a mean-field microkinetic model on RPBE//rev-vdW-DF2 (worse than guessing on published processes) gives thermal ALD of W on W(110) from W(CO)6, then O2 (doses: 10 Pa for 2 s then 100 Pa for 10 s, with 5 s purges) (remark: this model missed its lab check; the growth of metal is probably false, as such processes give oxides; the model has no sink for the precursor's carbon, so any that stays limits growth; saturation is unsure, as dense layers rebuild the surface; no growth of W, with solid WO3 favoured; that may be false, as this functional puts deposition too far uphill) a net per-cycle W growth at 100 °C of 0.00 atoms/nm², a net per-cycle W growth at 200 °C of 0.00 atoms/nm² and a net per-cycle W growth at 400 °C of 0.00 atoms/nm².